Computed values

crystal & symmetry & system & functional & remark & formation energy [eV/atom] & observed \\
\hline
Sc$_2$YAlO$_6$ (scandium yttrium aluminum oxide) & R3 & - & MACE-MPA-0 (machine-learned potential) & - & -3.5 & - \\
Cs$_2$VO$_3$ (cesium vanadium oxide) & Cmcm & - & PBE+U & - & -2.2 & - \\
BaZrIr$_6$Si$_4$ (barium zirconium iridium silicide) & P6/mmm & - & PET-OMat-S (machine-learned potential) & - & -0.6 & - \\
Nb$_4$CN$_3$ & Pm$\bar{3}$m & - & DFT-r2SCAN & - & -1.0 & - \\
VWO$_5$ (vanadium tungsten oxide) & Pmc2$_1$ & - & DFT-r2SCAN & doubtful: it includes the strain energy of another functional's geometry & -2.3 & - \\
ordered Hg$_{0.25}$Zn$_{0.75}$S & P3m1 & - & DFT-PBE & - & -0.6 & - \\
HfWN2 & Cm & - & DFT-r2SCAN & doubtful: it includes the strain energy of another functional's geometry & -1.0 & - \\
NbWO$_5$ (niobium tungsten oxide) & Pmc2$_1$ & - & DFT-PBEsol & - & -2.3 & - \\
Zr$_2$Fe$_4$SnC (zirconium iron tin carbide) & P4/mmm & - & rSCAN & doubtful: it includes the strain energy of another functional's geometry & 0.6 & - \\
B1 gallium(III) nitride & - & - & PET-OMAD-S+D3(BJ) (machine-learned potential) & - & -0.3 & GaN (P63mc): formation enthalpy -160 kJ/mol \\
NbWSSe$_3$ & P3m1 & - & DFT (LDA) & doubtful: it includes the strain energy of another functional's geometry & -0.8 & - \\
NbSiC$_2$ & P3m1 & P3m1 site ordering, fraction of unlike pairs = 38% & DFT-PBE & - & 0.0 & - \\
SrCa2CO & P3m1 & - & DFT-PBE & doubtful: it includes the strain energy of another functional's geometry & -0.8 & - \\
TiGeSi$_4$N$_8$ & Pm & - & DFT-r2SCAN & - & -1.1 & - \\
CoNi$_2$Si$_6$ (cobalt nickel silicide) & I4/mmm & - & DFT-PBEsol & - & -0.5 & - \\
CaPbTi2O6 & P4mm & - & SCAN & doubtful: it includes the strain energy of another functional's geometry & -3.0 & - \\
Y2HfTiO7 & Cm & - & DFT-PBEsol & - & -3.5 & - \\
huntite-type YGa3B4O12 & R32 & - & DFT-PBE & - & -2.4 & - \\
Cr2WMoN4 & P3m1 & P3m1 order with 4% unlike pairs & DFT-PBE & - & -0.4 & - \\
intermetallic ThNi$_2$ & Fd$\bar{3}$m & - & MACE-MPA-0 (machine-learned potential) & - & -0.3 & - \\
Pb$_7$SnS$_4$Se$_4$ & Cmmm & - & DFT-PBEsol & - & -0.5 & - \\
CdGeTeSe & P$\bar{6}$m2 & - & vdW-DF-C09 & - & -0.1 & - \\
Nb2O5 & I4/mmm & - & DFT-PBE & - & -2.6 & Nb2O5 (phase not stated): formation enthalpy -455.2 kcal/mol (298 K, combustion calorimetry) \\
ordered Sr$_{0.5}$Ca$_{0.5}$RuO$_3$ & I$\bar{4}$2m & - & DFT-PBEsol & - & -1.9 & - \\
IrWS & Pmn21 & - & BLYP & doubtful: it includes the strain energy of another functional's geometry & 0.1 & - \\
YAgOTe & R3m & - & SevenNet-0 (machine-learned potential) & - & -1.5 & - \\
MgZnSc4O8 & F-43m & - & DFT-PBE & doubtful: it includes the strain energy of another functional's geometry & -3.1 & - \\
ordered Ta$_{0.5}$Nb$_{0.5}$Ru & P4mm & - & PET-OMat-S (machine-learned potential) & - & -0.3 & - \\
Ni3Al2TiO8 & Pmc21 & - & PBE+U & - & -2.4 & - \\
NbWCo6 & P-6m2 & spins ferromagnetic & DFT (LDA) & doubtful: it includes the strain energy of another functional's geometry & -0.2 & - \\
ordered GeS$_{0.25}$Se$_{0.5}$Te$_{0.25}$ & Pmm2 & - & DFT-r2SCAN & doubtful: it includes the strain energy of another functional's geometry & -0.1 & - \\
LaAg$_3$Si$_2$ (lanthanum silver silicide) & P6/mmm & - & PET-MAD-S 1.6 (machine-learned potential) & - & -0.1 & - \\